Task: estimate the harmonic transition-state theory on optB88-vdW//rev-vdW-DF2 result for the reaction Co(tmeda)Cl2* + Si* → Co(tmeda)Cl* + SiCl* on Co/Si-terminated CoSi(100) precovered with 14.1 Si per nm² (1.56 nm² cell, tmeda: tetramethylethylenediamine) (remark: the same calculation in rev-vdW-DF2 missed its lab check on clean surfaces' barriers; the surface itself rearranges; an adsorbed state may be short-lived; may be too fast, as any rise to the separated fragments isn't counted).
Answer: log10 of the forward rate constant in s⁻¹ (200 °C, per site at unit coverages) 8.8, log10 of the forward rate constant in s⁻¹ (300 °C, per site at unit coverages) 9.7 and log10 of the forward rate constant in s⁻¹ (400 °C, per site at unit coverages) 10.3

Task: estimate the harmonic transition-state theory on r2SCAN+rVV10//rev-vdW-DF2 result for CHNH* → CH* + NH* on Mo(110) (remark: the same calculation in rev-vdW-DF2 missed its lab check on barriers).
Answer: log10 of the forward rate constant in s⁻¹ (200 °C) 5.8, log10 of the forward rate constant in s⁻¹ (300 °C) 7.1, log10 of the forward rate constant in s⁻¹ (400 °C) 8.0 and log10 of the backward rate constant in s⁻¹ (300 °C, per site at unit coverages) -4.4